Task: estimate the PBE result for C<sub>i</sub><sup>0</sup> in rhombohedral AgCrTe<sub>2</sub> (space group R3m) (28-atom cell).
Answer: max. displacement of host atoms 2.635 Å

Q: What does PBEsol give for Bi<sub>i</sub><sup>0</sup> in tetragonal Bi<sub>2</sub>O<sub>2</sub>Se (space group I4/mmm) (25-atom cell)?
A: The max. displacement of host atoms is 1.098 Å.

Task: estimate the PBE result for O<sub>i</sub><sup>0</sup> in rhombohedral InCu<sub>3</sub>O<sub>2</sub> (space group R-3m) (24-atom cell) (remark: doubtful: the result may have an error that comes from the set-up or the analysis).
Answer: max. displacement of host atoms 2.419 Å

Q: What does PBE give for Zr<sub>i</sub><sup>0</sup> in rhombohedral ZrSn<sub>3</sub>S<sub>8</sub> (space group R-3m) (24-atom cell)?
A: The max. displacement of host atoms is 3.576 Å.

Q: What does LDA give for O<sub>i</sub><sup>0</sup> in pyrite-type PdAs<sub>2</sub> (24-atom cell)?
A: The max. displacement of host atoms is 0.484 Å.

Q: What does PBEsol give for Mg<sub>Si</sub><sup>0</sup> in monoclinic MgSiO<sub>3</sub> (space group C2/m) (30-atom cell)?
A: The max. displacement of host atoms is 0.504 Å.

Task: estimate the LDA result for a neutral H interstitial in zinc-blende SnC (space group F-43m) (32-atom cell).
Answer: max. displacement of host atoms 0.650 Å

Q: What does r2SCAN give for Si<sub>i</sub><sup>0</sup> in trigonal GeSiCSn (space group P3m1) (32-atom cell)?
A: The max. displacement of host atoms is 1.448 Å.

Q: What does PBEsol give for V<sub>O</sub><sup>0</sup> (4-fold site) in trigonal Cu<sub>2</sub>CdSnO<sub>4</sub> (space group P312) (24-atom cell)?
A: The max. displacement of host atoms is 0.499 Å.

Q: What does r2SCAN give for a neutral N interstitial in AlN (space group F-43m) (32-atom cell)?
A: The max. displacement of host atoms is 0.509 Å.

Q: What does PBEsol give for C<sub>i</sub><sup>0</sup> in rhombohedral Hf<sub>2</sub>Zr<sub>2</sub>C<sub>3</sub>N (space group R-3m) (32-atom cell)?
A: The max. displacement of host atoms is 0.612 Å.

Task: estimate the PBE result for Cu<sub>i</sub><sup>0</sup> in orthorhombic ordered Ag<sub>2</sub>S<sub>0.5</sub>Se<sub>0.5</sub> (space group Amm2) (24-atom cell).
Answer: max. displacement of host atoms 1.135 Å

Q: What does PBEsol give for Li<sub>i</sub><sup>0</sup> in hexagonal In<sub>2</sub>GaAlO<sub>6</sub> (space group P-6m2) (30-atom cell)?
A: The max. displacement of host atoms is 0.146 Å.

Q: What does PBE give for Mg<sub>Zn</sub><sup>0</sup> in rhombohedral MgZnSn<sub>2</sub>O<sub>6</sub> (space group R3) (40-atom cell)?
A: The max. displacement of host atoms is 0.032 Å.

Task: estimate the PBE result for O<sub>i</sub><sup>0</sup> in cubic ordered CsI<sub>0.75</sub>Br<sub>0.25</sub> (space group Im-3m) (32-atom cell).
Answer: max. displacement of host atoms 0.563 Å

Task: estimate the PBEsol result for V<sub>O</sub><sup>0</sup> (4-fold site) in hexagonal InAlO<sub>3</sub> (space group P6<sub>3</sub>/mmc) (40-atom cell).
Answer: max. displacement of host atoms 0.175 Å